Calculated properties

[RPBE] bcc W, Σ3 (112)[1-10] symmetric tilt GB, elongated normal to the grain boundary at 0 K with transverse dimensions constrained, 20-site bicrystal of least width 2.7 Å, boundaries separated by 13 Å, 450 eV plane-wave cutoff, strain based on the clean bicrystal's length, positive values tensile: normal stress (at 0% strain) = 0.2 GPa, normal stress (at 3% strain) = 12.6 GPa, normal stress (at 6% strain) = 22.2 GPa, normal stress (at 9% strain) = 29.7 GPa, normal stress (at 12% strain) = 34.8 GPa, normal stress (at 15% strain) = 38.7 GPa
[r2SCAN] (0001) twin boundary in WC-type TaN, elongated normal to the grain boundary at 0 K with transverse dimensions constrained, 16-site bicrystal of least width 2.9 Å, boundaries separated by 11 Å, 520 eV plane-wave cutoff, strain based on the clean bicrystal's length, positive values tensile (remark: not fully relaxed): normal stress (at 21% strain) = 56.9 GPa
[RPBE] Σ3 (22-1)/(001)[1-10] asymmetric tilt grain boundary in fcc Cu, elongated normal to the grain boundary at 0 K with transverse dimensions constrained, 42-site bicrystal of least width 2.5 Å, boundaries separated by 13 Å, 450 eV plane-wave cutoff, strain based on the clean bicrystal's length, positive values tensile: normal stress (at 0% strain) = -0.6 GPa, normal stress (at 3% strain) = 2.9 GPa, normal stress (at 6% strain) = 6.3 GPa, normal stress (at 9% strain) = 9.5 GPa, normal stress (at 12% strain) = 12.0 GPa, normal stress (at 15% strain) = 14.2 GPa
[RPBE] substitutional Sn solute at the (221)[1-10] Σ9 symmetric tilt grain boundary of fcc Au, GB coverage of one Sn atom per 0.51 nm², uniaxial strain along the GB normal at 0 K with no lateral strain, 76-site bicrystal supercell, shortest dimension 5.8 Å, 13 Å between GBs, zero strain at the solute-free bicrystal length, positive in tension (remark: not fully relaxed): normal stress (at 11.25% strain) = 4.0 GPa, normal stress (at 15% strain) = 4.0 GPa, normal stress (at 18% strain) = 4.0 GPa
[PBEsol] Σ5 (210)[001] symmetric tilt grain boundary in L12 Al3Sc, elongated normal to the grain boundary at 0 K with transverse dimensions constrained, 56-site bicrystal of least width 4.1 Å, boundaries separated by 13 Å, 450 eV plane-wave cutoff, strain based on the clean bicrystal's length, positive values tensile (remark: not fully relaxed): normal stress (at 18.75% strain) = 9.0 GPa, normal stress (at 19.5% strain) = 6.8 GPa, normal stress (at 21% strain) = 8.8 GPa
[PBEsol] Zr substituting for Ni at the Σ5 (210)[001] symmetric tilt grain boundary in CsCl-type NiAl, GB coverage of one Zr atom per 0.37 nm², uniaxial strain along the GB normal at 0 K with no lateral strain, 88-site bicrystal supercell, shortest dimension 5.7 Å, 14 Å between GBs, zero strain at the solute-free bicrystal length, positive in tension (remark: a rearranged structure's, as it has already given way in part): normal stress (at 12% strain) = 8.8 GPa, normal stress (at 15% strain) = 12.4 GPa, normal stress (at 18% strain) = 14.9 GPa
[r2SCAN] interstitial O at the (11-21)[1-100] symmetric tilt grain boundary in hcp Ti, one O atom per 0.25 nm² of boundary, pulled along its normal at 0 K with the lateral lattice held, 36-site bicrystal 5.1 Å across at its narrowest with boundaries 13 Å apart, strain counted from the clean bicrystal's length, tension positive (remark: a lower structure of the boundary may exist; the cell's two boundaries interact; the boundary hardly binds this guest, so it's unlikely to reach this coverage): normal stress (at 0% strain) = -1.0 GPa, normal stress (at 3% strain) = 4.4 GPa, normal stress (at 6% strain) = 8.8 GPa, normal stress (at 9% strain) = 12.0 GPa
[RPBE] fcc Ir bicrystal with substitutional Th at its Σ5 (210)[001] symmetric tilt boundary, GB coverage of one Th atom per 0.17 nm², uniaxial strain along the GB normal at 0 K with no lateral strain, 30-site bicrystal supercell, shortest dimension 3.9 Å, 13 Å between GBs, zero strain at the solute-free bicrystal length, positive in tension (remark: not fully relaxed): normal stress (at 24% strain) = 13.1 GPa